crystal, space group, functional, remark, formation energy [eV per atom]
Co2PtNi8, No. 12, MACE-MPA-0 (machine-learned potential), -, -0.03
K2PtI2Br2, No. 65, LDA, doubtful: it includes the strain energy of another functional's geometry, -1.26
SnSiO4, No. 173, PBEsol, -, -2.03
IrGa4Al, I4/mcm, SCAN, doubtful: it includes the strain energy of another functional's geometry, -0.39
SrYCuS3, No. 11, r2SCAN, -, -1.96
AgSi2Bi2As, No. 9, PET-OMAD-S (machine-learned potential), -, 0.29
In2TeS, No. 160, r2SCAN+D3(BJ), -, -0.56
Ca2Rh2Fe2As3P, No. 5, SevenNet-l3i5 (machine-learned potential), -, -0.71
InAl4Sb5, No. 119, PBEsol, -, -0.10
V4CrIr5, P4/mmm, r2SCAN+rVV10, doubtful: it includes the strain energy of another functional's geometry, -0.45
InAl4As2Sb3, Cm, HSE06, -, -0.37
Ba5Ag, No. 123, PBEsol+D3(BJ), doubtful: it includes the strain energy of another functional's geometry, 0.03
YAl3N4, No. 221, PET-OMat-S (machine-learned potential), -, -0.97
Mn2CoO6, No. 12, r2SCAN, not the ground state; doubtful: it includes the strain energy of another functional's geometry, -1.62
Sr2CaMg3, P4/mmm, r2SCAN+rVV10, -, -0.06
K2Cu2Si3C, No. 107, PBEsol, -, 0.72
Ca2LaYGa4SiGe3, No. 8, r2SCAN, -, -0.66
YSc2Hf3C6, C2/m, PET-OMAD-S (machine-learned potential), -, -0.59
BaAg4Zn4, No. 87, r2SCAN, -, -0.11
In2Ga2N3As, No. 156, r2SCAN, -, -0.18
Ba5Sb2O2, C2/m, PBEsol+D3, -, -1.89
Co7Cu3, No. 187, r2SCAN, doubtful: it includes the strain energy of another functional's geometry, 0.08
Ta2Co5NiAl4, I4/mmm, r2SCAN, -, -0.42
Ta4Re2MoIr, No. 47, TPSS, doubtful: it includes the strain energy of another functional's geometry, -0.39